Calculated properties

ordered Hf₀.₅Ti₀.₅Se₀.₇₅S₁.₂₅ [P1, #1]
functional: r2SCAN+rVV10
avg. distance from Se to its 3 NNs: 2.601 Å

Hf₂ZrSnSe₄S₄ [C2/m, #12]
functional: r2SCAN+rVV10
avg. distance from Se to its 3 NNs: 2.679 Å
avg. distance from S to its 3 NNs: 2.574 Å